When wurtzite-type AlN with magnesium substituted on 16.7% and titanium on 16.7% of the cation sites ((0001) thin film under +2% biaxial strain, one quasirandom Al32Mg8Ti8N48 supercell, monodomain state) is calculated with PBEsol (remark: the same calculation in r2SCAN+rVV10 missed its lab check), the piezoelectric constant d33,f of a clamped film (along its normal) is 16.53 pm/V.
When wurtzite-type AlN with indium substituted on 33.3% of the cation sites ((0001) thin film under -2% biaxial strain, one quasirandom Al32In16N48 supercell, monodomain state) is calculated with r2SCAN (remark: the same calculation in r2SCAN+rVV10 missed its lab check), the piezoelectric constant d33,f of a clamped film (along its normal) is 2.53 pm/V.
When polar orthorhombic (Pca21) Hf0.5Zr0.5O2 with Sc on 6.25% of the cation sites and compensating vacancies on 1.56% of the O sites ((001) film at -2% biaxial strain, one quasi-random Hf15Zr15Sc2O63 cell, single domain, axis 1 the long one and 3 along the polarization as counted from fluorite) is calculated with PBEsol (remark: not checked against measurements; functionals disagree widely), the piezoelectric constant d33,f of a clamped film (along its normal) is -1.58 pm/V.
When polar o-HfO2 with 12.5% of the cations replaced by Al and 3.12% of the O sites left vacant as compensation (unstressed, one Hf28Al4O62 special quasi-random structure, single-domain, long axis labelled 1, positive 3 along the polarization relative to the fluorite parent phase) is calculated with r2SCAN (remark: not checked against measurements; a more distorted form of the stress-free polar phase is lower), the piezoelectric constant d33,f of a clamped film (along c) is -7.33 pm/V.